Calculated properties

CH2NH2(ads) → CH2(ads) + NH2(ads) on RuAl(100) with Al termination / optB88-vdW//rev-vdW-DF2 (remark: not checked against measurements) / reaction energy E_rxn, non-interacting separate adsorbates: -0.26 eV
reaction of adsorbed H2 with adsorbed Cl to form adsorbed HCl and adsorbed H on ruthenium (0001) / optB88-vdW//rev-vdW-DF2 (remark: not checked against measurements) / reaction energy E_rxn, non-interacting separate adsorbates: 1.25 eV
surface reaction BH2F_ads → BHF_ads + H_ads on single-crystal Mo(321) / r2SCAN+rVV10//rev-vdW-DF2 (remark: not checked against measurements) / reaction energy E_rxn, non-interacting separate adsorbates: -0.67 eV
amorphous SiO2 with 4.1 OH per nm², reaction [C2H3O2]* + Mo(CO)6 → [C2H3O2]Mo(CO)5* + CO at a full inhibitor layer of acetic acid (bound by AcOH + OH* → C2H3O2* + H2O; 3.4 per nm²), 1.45 nm² cell / HSE06-D3(BJ)//r2SCAN+rVV10 (remark: not checked against measurements; one patch of a glass that a learned potential made; the slab has a lower form) / ΔEr for forming the adsorbed products from the non-interacting reactants: 0.15 eV / reaction energy to the fully separated products, referenced to the separated reactants: 0.37 eV